According to r2SCAN meta-GGA, Cu2InSbO6 in R3 has a net magnetization of 0.20 Bohr magnetons per atom.